DFT results

3C-SiC, B interstitial defect, 1×10²⁰ cm⁻³ of defects in the +3 charge state, neglecting phonon-carrier scattering | PBEsol (partly with r²SCAN force constants) + T-matrix and Boltzmann transport (remark: the same calculation in r2SCAN missed its lab check on dopants that give free carriers; the defect's scattering is probably a little low; may not be converged in the phonon mesh) | κ_L at 200 K 573 W/m-K | κ_L at 400 K 231 W/m-K | κ_L at 600 K 150 W/m-K
α-Ga2O3 in R-3c, As on the O site, defects of charge -1 at 1×10²⁰ cm⁻³, no scattering by free electrons or holes, mean over crystal directions | r²SCAN + T-matrix and Boltzmann transport (remark: this method missed its lab check on dopants that give free carriers; the defect's scattering is probably a little low) | κ_L at 200 K 16.5 W/m-K | κ_L at 400 K 8.93 W/m-K | κ_L at 600 K 6.31 W/m-K
bixbyite In2O3, Si on the In site, In position of site symmetry S6, defect charge +1, defect density 1E20/cm³, electron-phonon scattering not included | PBEsol (partly with r²SCAN force constants) + T-matrix and Boltzmann transport (remark: the same calculation in r2SCAN missed its lab check on dopants that give free carriers; the defect's scattering is probably a little low) | κ_L at 200 K 19.3 W/m-K | κ_L at 400 K 8.67 W/m-K | κ_L at 600 K 5.85 W/m-K
cubic diamond (C), substitutional In dopant, 1×10²⁰ cm⁻³ of defects in the -1 charge state, neglecting phonon-carrier scattering | r²SCAN + T-matrix and Boltzmann transport (remark: this method missed its lab check on dopants that give free carriers) | κ_L at 200 K 631 W/m-K | κ_L at 400 K 433 W/m-K | κ_L at 600 K 393 W/m-K
c-BAs | PBEsol (partly with r²SCAN force constants) + Boltzmann transport (3- and 4-phonon and isotope scattering) (remark: only informally compared with measurements) | κ_L at 200 K 2260 W/m-K | κ_L at 300 K 1260 W/m-K | κ_L at 400 K 776 W/m-K | κ_L at 600 K 386 W/m-K; vs experiment: thermal conductivity = 1300 W/(m K) (zincblende, single crystal, 298 K)
corundum (Al2O3), Fe interstitial defect, defects of charge +2 at 1×10²⁰ cm⁻³, no scattering by free electrons or holes, mean over crystal directions | HSE06 (partly with r²SCAN force constants) + T-matrix and Boltzmann transport (remark: the same calculation in r2SCAN missed its lab check on dopants that give free carriers; the defect's scattering is probably a little low) | κ_L at 200 K 50.4 W/m-K | κ_L at 400 K 21.7 W/m-K | κ_L at 600 K 14.6 W/m-K
m-HfO2, As on the O site, O site with CN = 3, As off-center, q = -1, defect conc. 1E20/cm3, excl. free-carrier scattering, direction-averaged | PBEsol (partly with r²SCAN force constants) + T-matrix and Boltzmann transport (remark: the same calculation in r2SCAN missed its lab check on dopants that give free carriers; the defect's scattering is probably a little low; the host's anharmonic force constants fit less well than usual) | κ_L at 200 K 13.5 W/m-K | κ_L at 400 K 7.52 W/m-K | κ_L at 600 K 5.42 W/m-K
BN in F-43m, F interstitial defect, 1×10²⁰ cm⁻³ of defects in the +1 charge state, neglecting phonon-carrier scattering | HSE06 (partly with r²SCAN force constants) + T-matrix and Boltzmann transport (remark: the same calculation in r2SCAN missed its lab check on dopants that give free carriers; the defect's scattering is probably a little low; from a small supercell, whose images affect the defect strongly) | κ_L at 200 K 889 W/m-K | κ_L at 400 K 403 W/m-K | κ_L at 600 K 318 W/m-K